Simulation summary

Sr3Ga3TaSi2O14 [P321]
functional: hybrid DFT (HSE06)
net magnetization: 0.00 μB/atom

Al$_2$BaTe$_2$Se$_2$ [Cccm]
functional: hybrid DFT (HSE06)
calculated min. direct gap: 3.39 eV

titanium nitride Ti$_4$N$_5$ [I4/m], (130) face
functional: DFT (r2SCAN)
work function φ: 3.71 eV

intermetallic Rh$_2$Al$_5$ [P6$_3$/mmc]
functional: DFT (r2SCAN)
shear modulus G: 86 GPa
Young's modulus: 214 GPa

kalicinite (KHCO$_3$), scheme: MBD-FI, parts: layers
functional: HSE06+MBD-FI (on r2SCAN+rVV10's structures)
remark: unreliable with an alkali metal
HSE06+MBD-FI exfoliation energy: 57.2 meV/Å^2

zirconium vanadium oxide Zr$_{15}$VO$_{32}$ [P1]
functional: DFT (r2SCAN)
crystal density: 5.99 g/cc
energy relative to the most stable decomposition products: 36 meV per atom
cohesive energy: 7.41 eV/atom

niobium tin hydride Nb$_3$SnH [Ama2]
functional: DFT (r2SCAN)
calculated band gap: 0.00 eV

intermetallic Ca$_2$Pt$_2$Sn [C2/c], neutral vacant Sn site (VSn), tin-rich environment
functional: r2SCAN+rVV10
formation energy E$_f$: 2.63 eV